First-principles data

Calculations on rhombohedral Al4GaPSb4 (space group R3m) (+3% equibiaxial strain in (0001), other strain components zero) with DFT (r2SCAN) yield a lowest Γ-point phonon frequency excluding acoustic modes (imaginary reported as negative) of 40.26 1/cm.
With DFT (PBEsol), we obtain for hexagonal Ru3Ti (space group P63/mmc) a lowest Γ-point phonon frequency excluding acoustic modes (imaginary reported as negative) of 104.0 1/cm.
With DFT (r2SCAN), we obtain for trigonal Ba2F6Zn (space group P-3m1) ([0001] axis strained uniaxially by -0.75%) a lowest Γ-point phonon frequency excluding acoustic modes (imaginary reported as negative) of -36.31 1/cm, an average ε∞ of 2.577, a long-wavelength index of refraction (isotropic average) of 1.605 and a refractive index difference ne − no of -0.001.
With DFT (r2SCAN), we obtain for triclinic CrTi5 (space group P-1) a lowest Γ-point phonon frequency excluding acoustic modes (imaginary reported as negative) of 88.45 1/cm.